Calculated properties

rev-vdW-DF2//r²SCAN+rVV10 run on XeF2 on hydroxylated wurtzite ZnO (10-10) with 3.0 on-top OH, 3.0 bridging OH and 3.0 co-adsorbed H2O molecules per nm², intact molecule, surface coverage 0.75 nm^-2 (remark: not checked against measurements; at best metastable, as a reacted form is lower in r2SCAN+rVV10) finished: adsorption energy (negative if bound) = -0.37 eV
r²SCAN+rVV10 run on a shorted capacitor of wurtzite Al0.75Sc0.25N (0001) between Zr-ended ZrB2(0001) electrodes, 8 cation planes thick, ordered alloy with zigzag chains of the rarer cation, AlB2-type ZrB2 strained to fit the film, abrupt single-domain model, planes counted from the interface that the polarization points away from (remark: not checked against measurements) finished: out-of-plane polar cation-anion offset in cation plane 1 = 0.68 Å, out-of-plane polar cation-anion offset in cation plane 2 = 0.59 Å, out-of-plane polar cation-anion offset in cation plane 3 = 0.59 Å, out-of-plane polar cation-anion offset in cation plane 4 = 0.59 Å, out-of-plane polar cation-anion offset in cation plane 5 = 0.59 Å, out-of-plane polar cation-anion offset in cation plane 6 = 0.60 Å
r²SCAN run on intermetallic Al3Sc (No. 221), free-standing (110) slab, 0.72 nm thick,, ordered array of 4.2 fluorine adatoms per nm² on the upper face of 5 atomic layers ending in aluminum on both sides finished: relaxed interlayer spacing (layers 1 and 2 from the top) = 1.395 Å, relaxed interlayer spacing (layers 2 and 3 from the top) = 1.481 Å, relaxed interlayer spacing (layers 3 and 4 from the top) = 1.509 Å
transition-state theory on r²SCAN+rVV10 run on clean Co(0001), tricarbonyl(trimethylenemethane)ruthenium adsorbed on a full inhibitor layer of acetylacetone (enol) (bound by Hacac → C5H7O2* + ½ H2; 2.7 per nm²), less one molecule per cell,, cell footprint 1.47 nm², gas pressure set to 10 Pa (remark: not checked against measurements; the inhibitors move aside, over an unknown barrier; with estimated vibrations) finished: log10 of the equilibrium fractional coverage by the intact molecule, ignoring reactions (250 °C) = 0.0
optB88-vdW//rev-vdW-DF2 run on C2H2 adsorbed on the Al-terminated θ-CuAl2(001) surface (remark: the same calculation in rev-vdW-DF2 missed its lab check) finished: adsorption energy (negative if bound) = -2.25 eV, formation energy (against CH4(g) and H2(g)) = 2.18 eV
GGA-PBEsol run on MnP-type RhSb, r2SCAN-relaxed structure, b < a < c finished: product ρλ of resistivity and mean free path (constant mean free path, along a) = 23.2 ×10⁻¹⁶ Ω m², product ρλ of resistivity and mean free path (constant mean free path, along b) = 19.0 ×10⁻¹⁶ Ω m², product ρλ of resistivity and mean free path (constant mean free path, along c) = 20.9 ×10⁻¹⁶ Ω m², product ρλ of resistivity and mean free path (constant mean free path, from the conductivity's mean over directions) = 20.9 ×10⁻¹⁶ Ω m²
PBE0-D3(BJ)//ωB97X-D3(BJ) run on gas-phase dissociative electron attachment e⁻ + AlCl2(Me-amd) → AlCl(Me-amd)⁻ + Cl, Me-amd: N,N'-dimethylacetamidinato (remark: not checked against measurements) finished: thermochemical threshold energy at 0 K = 4.47 eV
r²SCAN+rVV10 run on a free-standing (100) film of 8 cation layers cut from tetragonal (P42/nmc) ZrO2, indexed on a 3.6 × 3.6 × 5.2 Å cell, with 1 × (3 O replaced by 2 N) on each face per 37 Å² cell (remark: not checked against measurements; it may have no barrier to the lower form; only metastable) finished: mean bond length of N bound to 4 cations (inside the film) = 2.16 Å, mean Bader charge of N bound to 4 cations (inside the film) = -1.68 e
r²SCAN molecular dynamics run on OH/H-terminated Si(100)-(2×1) (one of each per dimer, all OH on the same side of the row) after replacement of 3.4 OH per nm² by F, recoil ejection of F from the surface, outermost F coordinated to 1 Si of the surface, one run after a 6.816 eV kick straight out along the normal, lateral cell area 1.18 nm², 0 K finished: greatest force pulling the F back = 3.90 eV/Å, rise of the F at the greatest force = 0.53 Å, angle of its flight from the normal (as the F comes clear) = 18 degrees, kinetic energy of its lateral motion (as the F comes clear) = 0.08 eV, kinetic energy of the slab (as the F comes clear) = 0.32 eV, largest displacement in the slab (as the F comes clear) = 0.44 Å
ωB97M-V/SMD//B3LYP-D4 with no outer waters run on [VO2(H3PO4)(H2O)3]⁺ cation in water, distorted octahedral, singlet, ligand bound by 1 phosphoryl O, protonated at phosphoryl O ×3; ligand, in any protonation state: phosphate finished: Wiberg bond order from V to the ligand's phosphoryl O = 0.43, lowest Wiberg bond order from V to oxo = 1.84, highest Wiberg bond order from V to oxo = 1.96, lowest Wiberg bond order from V to water = 0.11, highest Wiberg bond order from V to water = 0.33
HSE06-D3(BJ)//r²SCAN+rVV10 run on amorphous SiO2 with a methylated surface, used as a model of SiOCH, having 2.8 Si-CH3 and 1.4 OH per square nanometer, inhibitor layer of hexamethyldisilazane (bound by SiMe3(NHSiMe3) + H* → SiC3H9* + SiC3H11N), simulation cell cross-section 1.45 nm² (remark: r2SCAN+rVV10 missed its lab check on layers' densities and losses; another form might fill its gaps; one patch of a glass that a learned potential made; the slab may have a lower form) finished: saturation coverage (until sites run out or further molecules gain over 0.5 eV less than the first) = 0.7 molecules per nm²
transition-state theory on r²SCAN+rVV10 run on (0001) surface of β-Si3N4 terminated by NH2 (6.0 nm⁻²) and NH (6.0 nm⁻²), etch step (*N)2(*NH)Si(SH) + H2O(g) → (*N)2(*NH)Si(OH) + H2S(g) (H2O replacing SH), supercell cross-section 1.50 nm² (remark: this method missed its lab check on barriers; a higher saddle may lie on the way) finished: log10 of the rate of crossing the barrier in s⁻¹ (from the gas at 1 Torr, per free site, 25 °C) = -21.5, log10 of the rate of crossing the barrier in s⁻¹ (from the gas at 1 Torr, per free site, 250 °C) = -11.5, log10 of the rate of crossing the barrier in s⁻¹ (from the gas at 1 Torr, per free site, 600 °C) = -6.1, log10 of the rate constant of crossing the barrier in s⁻¹ (from the adsorbed state, 25 °C) = -17.8, log10 of the rate constant of crossing the barrier in s⁻¹ (from the adsorbed state, 250 °C) = -5.3, log10 of the rate constant of crossing the barrier in s⁻¹ (from the adsorbed state, 600 °C) = 1.3
HSE06 on r²SCAN geometries run on amorphous multicomponent oxide with In, Ga and Zn cations in a mole ratio of 2:1:1, In atom (bonded to 6 O; to 5 O without the defect; 3.20 Å from the defect) at interstitial H (charge +1; as a hydroxyl; nearest metals Zn at 2.5 Å, In at 2.6 Å, In at 2.7 Å, In at 2.9 Å and In at 3.2 Å) (remark: such values missed their lab check, which had only other elements; a learned potential made the glass) finished: quadrupole coupling C_Q of ¹¹⁵In = -325 MHz
r²SCAN+rVV10 with PBEsol's Born charges and ε∞ run on rutile-type TiO2 with 1 substitutional Ca on the Ti sublattice and 1 vacancy on the O sublattice per 8-formula-unit cell, clamped single-domain crystal at 0 K, lowest-energy atomic arrangement found, optimized at zero stress, space group Cm, referred to ideal rutile axes a ≤ b (remark: this method missed its lab check; undoped rutile TiO2 comes out much too soft) finished: lowest principal static permittivity = 16.0, middle principal static permittivity = 33.1, highest principal static permittivity = 47.9
optB88-vdW//rev-vdW-DF2 run on Al(C2H5)2Cp adsorbed on Al-terminated RuAl(100) (remark: the same calculation in rev-vdW-DF2 missed its lab check on binding energies) finished: harmonic free energy of adsorption at 10 Pa (200 °C) = -0.36 eV, harmonic free energy of adsorption at 10 Pa (300 °C) = -0.03 eV, harmonic free energy of adsorption at 10 Pa (400 °C) = 0.29 eV
B2GP-PLYP-D3(BJ)//ωB97X-D3(BJ) run on gaseous Fe(CO)3(N2)⁺, quartet, cation of: tricarbonyl(dinitrogen)iron (remark: a ground state's spin is unsure) finished: electronic energy of the doublet relative to the quartet = -0.03 eV
transition-state theory with Eckart tunneling on ωB97M-V//ωB97X-D3(BJ) run on gas-phase reaction SiCl(CH3)3 + Si(OCH3)(OSiH3)3 → Si(CH3)3(OSi(OSiH3)3) + CH3Cl, second reactant: a molecular model of a methoxy group; surface modeled: silica (remark: not checked against measurements; one step's saddle wasn't found in DFT) finished: log10 of the rate constant in cm³ molecule⁻¹ s⁻¹ (100 °C, high-pressure limit) = -48.9, log10 of the rate constant in cm³ molecule⁻¹ s⁻¹ (200 °C, high-pressure limit) = -42.0, log10 of the rate constant in cm³ molecule⁻¹ s⁻¹ (300 °C, high-pressure limit) = -37.5, log10 of the rate constant in cm³ molecule⁻¹ s⁻¹ (400 °C, high-pressure limit) = -34.2
r²SCAN ΔSCF on r²SCAN+rVV10 geometries run on clean Cu(111), Br atom (bonded to 3 Cu of the surface) of reacted HBr (split into Br (on Cu) and H (on Cu)), adsorbate coverage of 1.14 per nm² (remark: other products may be lower) finished: core-level Br 3d5/2 binding energy (from the Fermi level, calibrated to one measured line) = 68.72 eV
ωB97M-V//ωB97X-D3(BJ) run on gaseous CoO(CO)2(NO) (remark: spin-contaminated; a species has a lower, rearranged form) finished: ground-state spin multiplicity = 3
r²SCAN+rVV10//rev-vdW-DF2 run on SiH3CH2CHCH2(ads) → CH2CHCH2(ads) + SiH3(ads) on δ-Ni2Si(100) with Ni termination, axes b < a < c (remark: not checked against measurements) finished: reaction energy (each species adsorbed separately) = -0.25 eV
scalar-relativistic Hartree-Fock run on isolated system of one neutral ruthenium atom and one neutral bismuth atom, lowest electronic state found, head-on collision, vs. center-of-mass energy (remark: not checked against measurements; lacks spin-orbit coupling, which matters here) finished: distance of closest approach (at 1 eV) = 2.330 Å, distance of closest approach (at 3 eV) = 2.132 Å, distance of closest approach (at 10 eV) = 1.863 Å, distance of closest approach (at 30 eV) = 1.592 Å, distance of closest approach (at 100 eV) = 1.284 Å
HSE06 on r²SCAN geometries run on Si3Ge (P-4m2) doped to a level of 7.5×10²⁰/cm³ by replacing 2.08% of its Si with P, ordered alloy, periodic array of neutral dopants, site beside 4 Si, at the undoped r2SCAN lattice, site symmetry -42m, no spin-orbit coupling (remark: this method missed its lab check; another form is close in energy, and other methods may prefer it; the sampled k-points may miss some valleys) finished: optical effective mass (undoped host with as many electrons in jellium) = 0.428 m_e, unscreened plasma energy (undoped host with as many electrons in jellium) = 1.56 eV
GGA-PBEsol run on W (No. 229), Mo_W at the 71° mixed 1/2⟨111⟩ dislocation, 1/2⟨111⟩(110) slip system, dislocation line along ⟨111⟩, one defect every 8.2 Å along the dislocation finished: distance from Mo to its nearest atom (at the core) = 2.46 Å, Löwdin charge of Mo (at the core) = 0.09 e, distance of its best site from the core's centre = 1.3 Å, excess Voronoi volume of its best site in the clean core = -2.9 %
r²SCAN+rVV10 run on Ga-doped monoclinic Hf0.75Zr0.25O2 (P21/c) with Ga on 6.25% of cation sites and charge-compensating vacancies on 1.56% of O sites, zero external stress, random alloy modelled by one Hf23Zr7Ga2O63 SQS finished: density = 8.909 g/cm³, effective polar phonon frequency = 343 cm-1
r²SCAN+rVV10 run on GaEt3 adsorbed on bare Ru(0001), coverage 0.99 per nm², intact (remark: at best metastable, as a reacted form is lower in r2SCAN+rVV10) finished: shortest bond from adsorbate Ga to surface Ru = 2.60 Å, shortest bond from adsorbate C to surface Ru = 2.56 Å, largest change in Ga-C bond length on adsorption = 0.059 Å, largest change in C-H bond length on adsorption = 0.032 Å
rev-vdW-DF2 run on Ir(CO)2* on Al/Ir-terminated IrAl(110) (remark: this method missed its lab check) finished: formation energy (against Ir(s), CH4(g), H2O(g) and H2(g)) = 2.64 eV
HSE06 on r²SCAN geometries run on Ga2O3 in the amorphous phase, O atom (bonded to 3 Ga; 3.87 Å from the defect) at interstitial H (charge +1; as a hydroxyl; nearest metals Ga at 2.5 Å, Ga at 2.6 Å, Ga at 2.6 Å, Ga at 3.2 Å and Ga at 3.3 Å) (remark: such values missed their lab check; a learned potential made the glass) finished: quadrupole coupling C_Q of ¹⁷O = 4.44 MHz
B2GP-PLYP-D3(BJ)//ωB97X-D3(BJ) run on dissociative electron attachment to gas-phase GaH2F yielding GaH2⁻ + F (remark: not checked against measurements) finished: thermochemical threshold energy at 0 K = 4.62 eV
HSE06 ΔSCF on r²SCAN geometries run on amorphous multicomponent oxide with In, Ga and Zn cations in a mole ratio of 1:1:2, In atom (neighbours O at 2.05, 2.19, 2.23, 2.24 and 2.37 Å; H at 1.78 Å; nearest metal Zn at 3.14 Å; 1.78 Å from the defect) at interstitial H (charge -1; as H on metal; nearest metals In at 1.8 Å, In at 2.0 Å, In at 2.9 Å, Zn at 3.0 Å and Zn at 3.0 Å) (remark: not checked against measurements; a learned potential made the glass; usually not the lowest form at this charge; includes a lasting rearrangement of the glass; without the cell's charged background, about 0.2 eV higher per unit of positive charge) finished: core-level In 3d binding-energy shift (relative to its element's mean in the defect-free film) = -0.84 eV
HSE06 ΔSCF on r²SCAN geometries run on InGaZnO4 in the amorphous phase, O atom (of a hydroxyl; neighbours Ga at 1.96 Å (which has 5 O), Zn at 2.12 Å (4 O), In at 2.40 Å (5 O); H at 0.996 Å; 1.0 Å from the defect) at interstitial H (charge +1; as a hydroxyl; nearest metals Ga at 2.5 Å, Zn at 2.6 Å, Zn at 2.7 Å, In at 2.7 Å and Zn at 3.1 Å) (remark: a learned potential made the glass; without the cell's charged background, about 0.2 eV higher per unit of positive charge) finished: core-level O 1s binding-energy shift (relative to its element's mean in the defect-free film) = 1.45 eV
rev-vdW-DF2//r²SCAN+rVV10 run on otherwise clean pseudomorphic Si0.5Ge0.5(001)-2×1 on Si (−2.0% in-plane strain), reaction SiH2Cl* → SiH2* + Cl* (decomposition of an adsorbed fragment; the group's Cl moves to a surface Si atom that is three or more bonds from its site, and its Si atom bonds to a surface Ge atom that is two bonds from its site) at the two atoms of one dimer (Si-SiH2Cl and Si-Cl), periodic surface cell, 2.36 nm² (remark: r2SCAN+rVV10 missed its lab check on barriers; a state with two lone dangling bonds may have a lower, spin-polarized form; one random arrangement of the alloy; the reference surface relaxed to a lower form) finished: activation barrier = 0.84 eV, reverse barrier = 0.63 eV
ωB97X-D3(BJ) run on exchange reaction WOF4(g) + BH3(g) → WH(O)F3(g) + BH2F(g) finished: W-H distance (new bond in the first product) = 1.71 Å, W-H Mayer bond order (new bond in the first product) = 0.94, Hirshfeld charge on the W in the first product = 0.90 e, B-F distance (new bond in the second product) = 1.32 Å, B-F Mayer bond order (new bond in the second product) = 1.21, Hirshfeld charge on the B in the second product = 0.26 e